Calculated properties

baddeleyite-type HfO2, nickel atom occupying a hafnium lattice site (NiHf), lowest formation energy configuration for each q / HSE06 hybrid DFT (remark: the spin is unsure; the supercell may bias an open shell's anisotropy; not checked against measurements) / ε(0/-1) − E_VBM at ΔV/V = -1.5% (hydrostatic): 0.994 eV / ε(0/-1) − E_VBM at ΔV/V = +1.5% (hydrostatic): 1.017 eV / thermodynamic transition level ε(0/-1) relative to the valence band maximum under -2% biaxial strain in the (001) plane: 1.072 eV / thermodynamic transition level ε(0/-1) relative to the valence band maximum under +2% biaxial strain in the (001) plane: 0.954 eV / CTL (0/-1) referenced to the valence band edge at -1% strain, uniaxial loading along [100]: 1.015 eV / CTL (0/-1) referenced to the valence band edge at +1% strain, uniaxial loading along [100]: 0.982 eV
few-layer WSe2 (5 layers, AbA BcB AbA BaB AbA stacking order), bottom-up stacking notation, uppercase anions / HSE06-D3(BJ) on r2SCAN+rVV10 geometries (remark: not checked against measurements) / potential step ΔV (upper minus lower vacuum): 0.6 mV / out-of-plane 2D polarisation (positive upwards): 0.005 pC/m
bixbyite In2O3 (Ia-3, no. 206), hydrogen–carbon defect pair (H_i–C_O), charge +1, C1 symmetry, local vibrational mode: the 2nd highest of 6, a bend or wag of H across its bond to C / RPBE at r2SCAN's lattice / mode frequency (harmonic): 1237 1/cm
As_Se point defect in suspended monolayer 1T-PtSe2 / dielectric-dependent range-separated hybrid r2SCAN (remark: such values missed their lab check) / ε(0/+) − E_v: 0.32 eV / E_c − ε(0/+): 2.15 eV / position of the +1/0 defect transition level relative to E_vac: -6.12 eV / ε(-/0) − E_v: 1.28 eV / E_c − ε(-/0): 1.20 eV / position of the 0/-1 defect transition level relative to E_vac: -5.17 eV
low quartz (SiO2), gold atom occupying a silicon lattice site (AuSi), charge -2, spin 1/2, about C1 symmetry, nucleus: Au with 4 O at 1.97 to 2.38 Å, part of the defect and with the most spin / HSE06 hybrid DFT (remark: transition-metal guests' couplings missed their lab check; the orbital term is left out, and may be large) / isotropic hyperfine parameter a for ¹⁹⁷Au: 464 MHz / b(¹⁹⁷Au) (A_∥ = A_iso + 2b): 18.7 MHz
N2H4(a) → NH2NH(a) + H(a) on the Mo(111) facet / harmonic transition-state theory on RPBE//rev-vdW-DF2 / log10 of the rate constant of the forward reaction in s⁻¹ at 200 °C: 8.4 / log10 of the rate constant of the forward reaction in s⁻¹ at 300 °C: 9.2 / log10 of the rate constant of the forward reaction in s⁻¹ at 400 °C: 9.7 / log10 of the backward rate constant in site⁻¹ s⁻¹ at 300 °C and unit coverages: -1.3 / log10 of the reaction probability per incident gas molecule at 300 °C: -2.1
bare buckled-dimer Si(100)-p(2×2) vs a-HfO2 (6.7 OH/nm²), initial uptake of methylsilane with no inhibitor, under 10 Pa of precursor / transition-state theory on optB88-vdW//r2SCAN+rVV10 (no better than guessing on published processes) (remark: r2SCAN+rVV10 missed its lab check on sticking probabilities; first steps on ideal surfaces, not a film's selectivity; one patch of a glass that a learned potential made; the limits are for a further step that takes 1 s or no time; this approach missed its lab check on selectivity; uptake on bare Si may be too low) / lower bound on log10 of the uptake rate on bare silicon relative to HfO2 at 600 °C: 1.5 / upper bound on log10 of the ratio of the uptake rate on bare Si to that on HfO2 at 600 °C: 2.6
anatase TiO2 with 1 Zn for Ti and 2 Ta for Ti in 8 formula units, lowest arrangement found, stress-free, space group Cm, the ideal anatase cell's axes a ≤ b / DFT (PBEsol) (remark: not checked against measurements; the cell is polar, so this may be a frozen ferroelectric's response; includes local shifts around the defects) / ionic polarisation (point-charge model, formal valences): 2.2 μC/cm²
amorphous In-Ga-Zn oxide (In:Ga:Zn = 1:4:1), O atom (bonded to 1 In and 2 Ga at 1.83 to 2.02 Å), defect-free, quenched sample 1 / HSE06 on r2SCAN geometries (remark: such values missed their lab check; a learned potential made the glass) / C_Q(¹⁷O): 5.32 MHz
loss of one Br atom from adsorbed SiHBr2 to the surface, forming SiHBr* and Br*, on Si-terminated TaSi2(10-12) / optB88-vdW//rev-vdW-DF2 (remark: the same calculation in rev-vdW-DF2 missed its lab check; no saddle was found on the path) / energy of the highest point on the proposed path relative to the adsorbed reactant: 0.15 eV
the reaction SiI* → I* + Si* on Si-terminated Mo3Si(110) / rev-vdW-DF2 (remark: not checked against measurements) / reaction energy with each species adsorbed separately: -0.41 eV
clean (0001) facet of Ru, reaction [C4H9S]* + Ru(tmm)(CO)3 → [C4H9S]Ru(tmm)(CO)2* + CO (Ru(tmm)(CO)3 = tricarbonyl(trimethylenemethane)ruthenium) at a full inhibitor layer of butanethiol (bound by BuSH → C4H9S* + ½ H2; 5.7 per nm²), cell footprint 1.57 nm² / r2SCAN+rVV10 (remark: not checked against measurements; from a constrained structure, not a true saddle) / E_TS relative to the separated reactants: 6.05 eV / activation energy from the adsorbed state: 6.45 eV
rutile GeO2, boron atom occupying an oxygen lattice site (BO) / r2SCAN meta-GGA / no. of unpaired e⁻ (charge +5): 0.0 / no. of unpaired e⁻ (charge +4): 1 / no. of unpaired e⁻ (charge +3): 0.0 / no. of unpaired e⁻ (charge +2): 1 / no. of unpaired e⁻ (charge +1): 0.0 / no. of unpaired e⁻ (charge -1): 0.0
amorphous In-Ga-Zn oxide (In:Ga:Zn = 1:1:4), In atom (bonded to 5 O; 3.75 Å from the defect) at interstitial H (charge -1; as a hydroxyl; nearest metals Zn at 2.3 Å, In at 2.6 Å, Ga at 2.7 Å, In at 2.8 Å and Ga at 2.8 Å) / LAK on r2SCAN geometries (remark: such values missed their lab check, which had only other elements; a learned potential made the glass; it may ionize in a larger cell; metals trap two of the electrons, and in HSE06 such forms are almost never as stable as charge +1) / ¹¹⁵In quadrupolar coupling constant C_Q: -221 MHz
gas-phase reaction Ta(O)Et3 → Ta(O)HEt2 + C2H4 / ωB97M(2)//PBE0-D3(BJ) (remark: not checked against measurements) / ΔH_298K for the reaction: 125.2 kJ mol⁻¹
amorphous Ga-Zn-O with Ga:Zn = 1:2, O atom (neighbours Ga at 1.83 Å (which has 4 O), Zn at 1.90 Å (3 O), Zn at 2.01 Å (4 O); 2.82 Å from the defect) at an O vacancy (charge 0; the missing O was bonded to 1 Ga and 3 Zn; nearest metals Zn at 1.5 Å, Ga at 1.7 Å, Zn at 2.0 Å, Zn at 3.1 Å and Zn at 3.2 Å) / HSE06 on r2SCAN geometries (remark: such values missed their lab check; a learned potential made the glass) / C_Q(¹⁷O): 4.22 MHz / EFG asymmetry parameter η: 0.05